Simulation summary

With RPBE ΔSCF on r2SCAN+rVV10 geometries, we obtain for a C atom (bonded to 3 H and C) of intact adsorbed butanal on Mo(110)-(2×1)-O (θ = 1/2, 3-fold hollow sites) (θ = 0.89 nm⁻²) (remark: not checked against measurements; the hole is probably overscreened in this small cell) a core-level C 1s binding-energy shift (relative to C bonded to 3 H and C in gaseous butanal, after adding the adsorbate-free surface's work function) of -0.99 eV. With ωB97M-V//ωB97X-D3(BJ), we obtain for the gas-phase dissociative ionization e⁻ + ZrF(NMe2)2 → Zr(NMe2)2⁺ + F + 2 e⁻ (remark: not checked against measurements) a thermochemical threshold energy at 0 K of 12.40 eV. Calculations on a Ga atom (bonded to 4 O; 3.49 Å from the defect) at an O vacancy holding two H (charge +2; as one H on metal and a hydroxyl; the missing O was bonded to 2 In, 1 Ga and 1 Zn; nearest metals Zn at 2.0 Å, Ga at 2.1 Å, In at 2.5 Å, In at 2.9 Å and Ga at 3.2 Å) in amorphous In-Ga-Zn oxide (In:Ga:Zn = 1:2:1) with LAK on r2SCAN geometries (remark: such values missed their lab check; a learned potential made the glass) yield a quadrupole coupling C_Q of ⁷¹Ga of 12.9 MHz. Calculations on single Co atom on freestanding pristine monolayer 1H-WSe2 with r2SCAN+rVV10 (remark: this method missed its lab check) yield a binding energy (at its deepest site, against the free atom, positive if bound) of 1.71 eV, an energy relative to the free atom (at the transition state for passing through) of -0.76 eV, an energy relative to bulk Co (at its deepest site) of 3.18 eV and an energy relative to bulk Co (at the transition state for passing through) of 4.14 eV. Calculations on the reaction Ru(tmm)(CO)3 → Ru(tmm)(CO)2* + CO (Ru(tmm)(CO)3 = tricarbonyl(trimethylenemethane)ruthenium) at a full inhibitor layer of trimethoxy(propyl)silane (bound by Si(nPr)(OMe)3 + H* → SiC5H13O2* + CH4O; 2.8 per nm²), less one molecule per cell, on amorphous SiO2 surface bearing 4.1 OH groups per nm² (surface cell area 1.45 nm²) with HSE06-D3(BJ)//r2SCAN+rVV10 (remark: not checked against measurements; one patch of a glass that a learned potential made; the slab has a lower form) yield a reaction energy (from the separated reactants to the adsorbed products) of 0.71 eV. With HSE06, we obtain for a vacancy of C in 3C-SiC (F-43m) (3C polytype, charge +1, spin 1/2, about Cs symmetry, nucleus: Si with 4 C at 1.88 to 1.89 Å, 5.44 Å from the atom with the most spin, mean of 4 alike) (remark: the isotropic part lacks core polarization) an isotropic ²⁹Si hyperfine coupling a of -9.74 MHz and an axial ²⁹Si hyperfine coupling b (A∥ = a + 2b) of -1.25 MHz. With PBE0-D3(BJ)//ωB97X-D3(BJ), we obtain for the gas-phase dissociative electron attachment e⁻ + Fe(CO)3(OH2) → Fe(CO)2(OH2)⁻ (as loosely held pieces) + CO (remark: not checked against measurements; a ground state's spin is unsure) a thermochemical threshold energy at 0 K of 0.83 eV. With RPBE//rev-vdW-DF2, we obtain for the reaction N2H4* + CH3O* → CH3OH* + NH2NH* on N-terminated ε-TaN(10-11) an activation barrier from the separately adsorbed reactants of 1.02 eV.